transition-state theory on rev-vdW-DF2//r2SCAN+rVV10 predicts that the reaction O-H* + Ru(tmm)(CO)3 → O-Ru(CO)3(tmm·H)* (Ru(tmm)(CO)3 = tricarbonyl(trimethylenemethane)ruthenium) at a full inhibitor layer of trimethoxy(propyl)silane (bound by Si(nPr)(OMe)3 + H* → SiC5H13O2* + CH4O; 2.0 per nm²) on amorphous WO₃ surface bearing 4.1 OH groups per square nanometer, a model of the native oxide on W metal (1.46 nm² slab cell, gas phase at 10 Pa) (remark: not checked against measurements; a structure isn't fully relaxed; an upper limit; from a constrained structure, not a true saddle; one patch of a glass that a learned potential made; other bonds change too; the final products' energy is unknown; the true top may be higher; with estimated vibrations) has a log10(net TOF / s⁻¹) at 150 °C, without competing reactions of -14.8, a log10(net TOF / s⁻¹) at 250 °C, without competing reactions of -12.1 and a log10(net TOF / s⁻¹) at 350 °C, without competing reactions of -10.2.

transition-state theory on rev-vdW-DF2//r2SCAN+rVV10 predicts that tetrakis(dimethylamido)hafnium adsorbed on a full inhibitor layer of hexanethiol (bound by HexSH + OH* → C6H13S* + H2O; 4.2 per nm²), less one molecule per cell, on amorphous HfO2 with 6.7 OH per nm² (1.19 nm² cell, gas at 10 Pa) (remark: not checked against measurements; one patch of a glass that a learned potential made; the reference layer relaxed to a lower form; with estimated vibrations) has a base-10 logarithm of the equilibrium fractional coverage of the intact adsorbate at 250 °C, without reactions of -9.4.